DFT results

crystal	symmetry	system	method	ionization energy [eV]
Ba$_{2}$CaC$_{6}$O$_{6}$N$_{6}$	R-3	(0001) surface plane	r2SCAN	5.83
In4SeS5	Pmmn	(021) surface	r²SCAN+rVV10	6.42